Calculated properties

[RPBE//r2SCAN+rVV10] hydroxylated low-cristobalite SiO₂(101) with 4.9 non-geminal silanols per nm², etch step (*CH2)2(*O)SiF + HF(g) → (*CH2)(*O)SiF2 + *CH3 (HF breaking the Si-C back bond; CH2 in place of two of the site's O neighbours), 1.63 nm² surface cell (remark: r2SCAN+rVV10 missed its lab check on barriers): activation barrier relative to the adsorbed state = 2.30 eV, apparent activation barrier relative to the separated reactants = 1.94 eV, reverse activation barrier, E_a,rev = 2.22 eV
[r2SCAN+rVV10] Pca2₁ ZrO₂ with 9.38% Pb on cation sites, compensated by vacancies on 4.69% of O sites, cell and ions relaxed to zero stress, single Zr₂₉Pb₃O₆₁ SQS cell (remark: not checked against measurements): isotropic aggregate bulk modulus, (K_V + K_R)/2 = 160 GPa, shear modulus G (VRH) = 85 GPa